Calculated properties

Within rev-vdW-DF2, a 5-layer stack of InSe in AbbA CaaC BccB CaaC AbbA stacking (sites lettered from the bottom, anions in capitals) (remark: not checked against measurements; sensitive to the choice of valence shells) is found to have a Δz between the facing atomic planes of layers 1 and 2 (bottom layer = 1) of 3.012 Å, a Δz between the facing atomic planes of layers 2 and 3 (bottom layer = 1) of 3.008 Å, a Δz between the facing atomic planes of layers 3 and 4 (bottom layer = 1) of 3.008 Å and a Δz between the facing atomic planes of layers 4 and 5 (bottom layer = 1) of 3.012 Å.
Within DFT-LDA, 5-layer MoSe2 with AbA BcB CaC AbA CaC stacking (sites lettered from the bottom, anions in capitals) (remark: not checked against measurements) is found to have a Δz between the facing atomic planes of layers 1 and 2 (bottom layer = 1) of 3.039 Å, a Δz between the facing atomic planes of layers 2 and 3 (bottom layer = 1) of 3.046 Å, a Δz between the facing atomic planes of layers 3 and 4 (bottom layer = 1) of 3.046 Å and a Δz between the facing atomic planes of layers 4 and 5 (bottom layer = 1) of 3.039 Å.